Simulation summary

At the r2SCAN with HSE06 band edges level, Li_{Hf} in monoclinic HfO2 (space group P21/c, #14) (at the chemical-potential limit giving the lowest formation energy, Δμ(Li) = -2.77 eV, Δμ(Hf) = -9.21 eV (elemental references)) (remark: not checked against measurements) shows a defect formation energy at the valence band maximum (q = -1) of 6.12 eV, a defect formation energy at the valence band maximum (q = -3) of 9.11 eV and a formation energy (E_F = E_g/2) of 0.58 eV.
According to DD-PBE0 on HSE06 geometries, Al_{Si} in beta-Si3N4 (space group P63/m, #176) (charge 0, spin 1/2, about Cs symmetry, nucleus: Si with 4 N at 1.73 to 1.74 Å, 3.36 Å from the atom with the most spin, mean of 4 alike) (remark: the isotropic part lacks core polarization) has a ²⁹Si isotropic hyperfine coupling constant of 4.81 MHz and a b(²⁹Si) (A∥ = a + 2b) of -0.49 MHz.
At the r2SCAN level, single hydrogen atom at an oxygen vacancy site in amorphous In-Ga-Zn oxide, cation ratio In:Ga:Zn = 5:1:6 (charge state -1, H bonded to Zn (1.73 Å) and In (1.81 Å), closest O 2.57 Å away from H) (remark: a learned potential made the glass; this method's wavenumbers just missed their lab check) shows an ω_max of H (harmonic) of 1582 cm-1 and a H Bader charge of -0.44 e.
According to r2SCAN+rVV10//rev-vdW-DF2, CH2NH on Ni-terminated delta-Ni2Si(100) (axes b < a < c) (remark: the same calculation in rev-vdW-DF2 missed its lab check) has an adsorption energy E_ads (negative = bound) of -1.80 eV and a formation energy relative to CH4(g), NH3(g) and H2(g) of 0.88 eV.
According to r2SCAN+rVV10, a C atom (bonded to 2 H, O and C) of intact adsorbed EtOH on Mo(110)-(2×1)-O (θ = 1/2, 3-fold hollow sites) (adsorbate coverage of 0.89 per nm²) has a length of the C–H bond of 1.09 Å, a length of the C–O bond of 1.47 Å, a r(C-C) of 1.50 Å and a Δz above the uppermost heavy atom of the adsorbate-free surface of 2.0 Å.
According to optB88-vdW//r2SCAN+rVV10, the reaction HfCp(NMe2)3 → C11H22HfN3* + H* (by C-H scission; HfCp(NMe2)3 = (cyclopentadienyl)tris(dimethylamido)hafnium) at a full inhibitor layer of butanal (bound by butanal → C4H7O* + ½ H2; 4.0 per nm²) on bare W(110) surface (in-plane cell area 1.48 nm²) (remark: not checked against measurements; a product has no bond to the surface, and might desorb) has an E(adsorbed products) − E(separated reactants) of -0.20 eV.
According to r2SCAN, Si_{Ta} in cubic Ta (space group Im-3m, #229) (remark: not checked against measurements) has a solution energy of Si relative to bulk Si of -0.60 eV.
At the HSE06 ΔSCF on r2SCAN+rVV10 geometries level, a Sn atom (in C8H25N4Sn; bonded to 4 N, and to O of the surface) of reacted Sn(NMe2)4 (turned into C8H25N4Sn (with H from the slab, on O)) on amorphous SiO2 with 4.1 OH per nm² (coverage 0.69 per nm²) (remark: its lab check passed, but had no case like this; one small patch, and a learned potential made the glass; the surface is metastable, as it has a lower form; its calibration, in a metal, may not carry over; other products may be lower) shows an E_B(Sn 3d5/2) (adsorbate-free surface E_vac = 0, calibrated to one experimental line) of 492.26 eV.
According to RPBE//rev-vdW-DF2, adsorbed COH on Si-terminated tetragonal WSi2(112) (remark: the same calculation in rev-vdW-DF2 missed its lab check) has a formation energy relative to CH4(g), H2O(g) and H2(g) of 2.46 eV.
At the PBE0-D3(BJ) level, the gas-phase reaction Mg(SiH3)2 → Mg(SiH3) + SiH3 (remark: not checked against measurements) shows a bond dissociation enthalpy at 298 K of 234.3 kJ mol⁻¹ and an entropy change of the reaction at 298 K and 1 bar of 136 J/(mol K).
At the r2SCAN ΔSCF level, a Zn atom (neighbours O at 1.91, 1.96, 2.01 and 2.08 Å; nearest metal Zn at 3.11 Å) in low-density a-InGaZnO4 model with ρ = 5.24 g·cm⁻³ (defect-free, melt-quenched sample 4) (remark: not checked against measurements; a learned potential made the glass) shows an E_B(Zn 2p) − ⟨E_B(Zn 2p, defect-free film)⟩ of -0.48 eV.
According to HSE06 ΔSCF on r2SCAN+rVV10 geometries, a surface O atom (bonded to H and Al, and to W of the adsorbate; level with the adsorbate-free surface's top heavy atom) beside intact adsorbed WOCl4 on amorphous Al2O3 with 7.2 OH per nm² (coverage 0.90 per nm²) (remark: its lab check passed, but had no case like this; one small patch, and a learned potential made the glass; the surface is metastable, as it has a lower form; a bond of the surface opens) has an E_B(O 1s) (adsorbate-free surface E_vac = 0, calibrated to one experimental line) of 537.24 eV and a binding energy offset of the oxygen 1s photoemission peak from the substrate's own peak of 1.25 eV.